DFT results

| formula | space group | theory | result |
|---|---|---|---|
| Cs2NaBiO4 | No. 11 | DFT (PBE) | crystallographic density Dx 5.03 g/cm^3; energy above the convex hull of competing phases 21 meV atom⁻¹; energy of cohesion 3.45 eV per atom |
| PbCuF4 | No. 148 | DFT (PBE) | largest site-resolved magnetic moment 0.70 Bohr magnetons; net magnetization 0.11 T; E(lowest non-FM order) − E(FM) 5 meV per magnetic atom |